Computed values

When CaH₆LuNa (space group P-6) (-1.5% isotropic strain within the (0001) plane) is calculated with HSE06+BSE (remark: doubtful), the binding energy of the first direct exciton is 0.485 eV, the excitation energy of the lowest-lying bright excitonic state is 4.266 eV and the refractive index at λ = 589 nm from the Bethe–Salpeter equation is 2.350.

We ran HSE06+BSE on Sc2In2AlN5 (space group R3m) (at 8 GPa) and found that its binding energy of the first direct exciton is 0.225 eV and its refractive index at λ = 589 nm from the Bethe–Salpeter equation is 2.771.

When Ge₂Mg₃O₈Zn (space group P-3m1) (keeping the Mg₃ZnSi₂O₈ lattice) is calculated with HSE06+BSE, the binding energy of the first direct exciton is 0.629 eV and the refractive index at λ = 589 nm from the Bethe–Salpeter equation is 1.805.

When F₆PTl (space group R-3m) (+1.6% (0001) biaxial strain, out-of-plane dimension fixed) is calculated with HSE06+BSE, the binding energy of the first direct exciton is 1.614 eV, the excitation energy of the lowest-lying bright excitonic state is 6.084 eV and the refractive index at λ = 589 nm from the Bethe–Salpeter equation is 1.638.

We ran HSE06+BSE on FO₃SeY (space group P2₁/m) and found that its binding energy of the first direct exciton is 1.566 eV, its excitation energy of the lowest-lying bright excitonic state is 4.148 eV and its refractive index at λ = 589 nm from the Bethe–Salpeter equation is 1.813.

When GeHf₃O₈ (space group I-42m) is calculated with HSE06+BSE, the binding energy of the first direct exciton is 0.591 eV, the excitation energy of the lowest-lying bright excitonic state is 5.983 eV and the refractive index at λ = 589 nm from the Bethe–Salpeter equation is 2.160.

When Ag₂CaCl₄ (space group C2/m) is calculated with G0W0+BSE, the binding energy of the first direct exciton is 0.908 eV, the excitation energy of the lowest-lying bright excitonic state is 3.628 eV and the refractive index at λ = 589 nm from the Bethe–Salpeter equation is 1.901.

When GeO₆Se₂ (space group P2₁/c) is calculated with HSE06+BSE, the binding energy of the first direct exciton is 0.820 eV, the excitation energy of the lowest-lying bright excitonic state is 5.078 eV and the refractive index at λ = 589 nm from the Bethe–Salpeter equation is 1.962.

Measurements on Cl2Sr (Fm-3m) find a refractive index of 1.6. When fluorite-type Cl₂Sr is calculated with HSE06+BSE, the binding energy of the first direct exciton is 0.775 eV and the refractive index at λ = 589 nm from the Bethe–Salpeter equation is 1.862.

We ran HSE06+BSE on Cl₆Rb₃Sc (space group R-3) and found that its binding energy of the first direct exciton is 2.329 eV, its excitation energy of the lowest-lying bright excitonic state is 3.963 eV and its refractive index at λ = 589 nm from the Bethe–Salpeter equation is 1.742.

We ran G0W0+BSE on C₂Li₂MgO₆ (space group R-3m) and found that its binding energy of the first direct exciton is 2.261 eV and its refractive index at λ = 589 nm from the Bethe–Salpeter equation is 1.609.

We ran HSE06+BSE on AgBa₂I₆Tl (space group R3) and found that its binding energy of the first direct exciton is 0.962 eV and its refractive index at λ = 589 nm from the Bethe–Salpeter equation is 2.308.

Measurements on BeCl2 (phase not stated) find a refractive index of 1.719 (293 K). When α-BeCl₂ is calculated with HSE06+BSE, the binding energy of the first direct exciton is 1.092 eV, the excitation energy of the lowest-lying bright excitonic state is 7.098 eV and the refractive index at λ = 589 nm from the Bethe–Salpeter equation is 1.798.

When F₄HLi₅ (space group R-3m) (+1% isotropic strain within the (0001) plane) is calculated with HSE06+BSE, the binding energy of the first direct exciton is 1.814 eV, the excitation energy of the lowest-lying bright excitonic state is 5.191 eV and the refractive index at λ = 589 nm from the Bethe–Salpeter equation is 1.596.

When wolframite-type InVO4 (space group P2/c) (at 3 GPa) is calculated with HSE06+BSE, the binding energy of the first direct exciton is 0.415 eV, the excitation energy of the lowest-lying bright excitonic state is 2.658 eV and the refractive index at λ = 589 nm from the Bethe–Salpeter equation is 2.642.

When F₆HfLiRb (space group P312) is calculated with G0W0+BSE, the binding energy of the first direct exciton is 3.460 eV, the excitation energy of the lowest-lying bright excitonic state is 7.879 eV and the refractive index at λ = 589 nm from the Bethe–Salpeter equation is 1.441.

When ZnHfO3 (space group R-3) is calculated with G0W0+BSE, the binding energy of the first direct exciton is 0.606 eV, the excitation energy of the lowest-lying bright excitonic state is 5.549 eV and the refractive index at λ = 589 nm from the Bethe–Salpeter equation is 2.102.

When Li2BaSiO4 (space group I-42m) is calculated with HSE06+BSE, the binding energy of the first direct exciton is 0.677 eV, the excitation energy of the lowest-lying bright excitonic state is 5.795 eV and the refractive index at λ = 589 nm from the Bethe–Salpeter equation is 1.842.

We ran HSE06+BSE on O₆SrTa₂ (space group P-31m) (keeping the BaTa₂O₆ lattice) and found that its binding energy of the first direct exciton is 1.184 eV, its excitation energy of the lowest-lying bright excitonic state is 4.348 eV and its refractive index at λ = 589 nm from the Bethe–Salpeter equation is 2.137.

We ran HSE06+BSE on Br₂Cl₂KNa₂Tl (space group P2/m) and found that its binding energy of the first direct exciton is 0.963 eV, its excitation energy of the lowest-lying bright excitonic state is 3.821 eV and its refractive index at λ = 589 nm from the Bethe–Salpeter equation is 2.033.

In the lab, unstrained LiNbO3 (R3c) shows a refractive index of 2.3 (single crystal, birefringent). We ran HSE06+BSE on ilmenite LiNbO₃ (+2% isotropic strain within the (11-20) plane) and found that its binding energy of the first direct exciton is 1.005 eV, its excitation energy of the lowest-lying bright excitonic state is 4.566 eV and its refractive index at λ = 589 nm from the Bethe–Salpeter equation is 2.183.

Measurements on O2Si (quartz, P3121) at ambient pressure find a refractive index of 1.5442 (at 589 nm, 293 K). Measurements on O2Si (α-quartz, P3121) at ambient pressure find an exciton binding energy of 0.6 eV (single crystal, approximate, absorption edge minus first exciton peak). We ran HSE06+BSE on orthorhombic tridymite (O₂Si) (space group C222₁) (at 3 gigapascals) and found that its binding energy of the first direct exciton is 1.322 eV and its refractive index at λ = 589 nm from the Bethe–Salpeter equation is 1.604.

We ran HSE06+BSE on CsHSe (space group I4mm) and found that its binding energy of the first direct exciton is 1.042 eV and its excitation energy of the lowest-lying bright excitonic state is 2.494 eV.

We ran HSE06+BSE on H₂INa (space group Pmmn) and found that its binding energy of the first direct exciton is 0.976 eV, its excitation energy of the lowest-lying bright excitonic state is 4.054 eV and its refractive index at λ = 589 nm from the Bethe–Salpeter equation is 1.804.

When O₅Sc₂Sr₂ (space group C2/m) is calculated with HSE06+BSE, the binding energy of the first direct exciton is 0.627 eV, the excitation energy of the lowest-lying bright excitonic state is 4.485 eV and the refractive index at λ = 589 nm from the Bethe–Salpeter equation is 2.031.

When O₂S (space group P2₁2₁2₁) (+1.5% [001]/[010] shear strain) is calculated with HSE06+BSE, the binding energy of the first direct exciton is 3.619 eV and the excitation energy of the lowest-lying bright excitonic state is 3.304 eV.

We ran HSE06+BSE on Hf₃O₈Ti (space group P-43m) and found that its binding energy of the first direct exciton is 0.770 eV, its excitation energy of the lowest-lying bright excitonic state is 4.512 eV and its refractive index at λ = 589 nm from the Bethe–Salpeter equation is 2.327.

When BaIO₆RbSr (space group R3) is calculated with G0W0+BSE, the binding energy of the first direct exciton is 1.377 eV and the refractive index at λ = 589 nm from the Bethe–Salpeter equation is 1.801.

When delafossite CuGaO2 (space group R-3m) is calculated with HSE06+BSE, the binding energy of the first direct exciton is 0.330 eV and the refractive index at λ = 589 nm from the Bethe–Salpeter equation is 2.478.

When Cl₃Si (space group R-3) (at 6 gigapascals) is calculated with HSE06+BSE, the binding energy of the first direct exciton is 1.202 eV, the excitation energy of the lowest-lying bright excitonic state is 5.062 eV and the refractive index at λ = 589 nm from the Bethe–Salpeter equation is 1.962.

As measured, BeO (phase not stated) at ambient pressure has a refractive index of 1.73 (single crystal, median index). As measured, BeO (wurtzite, P63mc) at ambient pressure has an exciton binding energy of 175 meV. When BeO (space group P42/mnm) (at 5 GPa) is calculated with HSE06+BSE, the binding energy of the first direct exciton is 0.749 eV and the refractive index at λ = 589 nm from the Bethe–Salpeter equation is 1.754.

We ran HSE06+BSE on NaO₂Sc (space group P6₃/mmc) and found that its binding energy of the first direct exciton is 0.990 eV, its excitation energy of the lowest-lying bright excitonic state is 5.232 eV and its refractive index at λ = 589 nm from the Bethe–Salpeter equation is 2.049.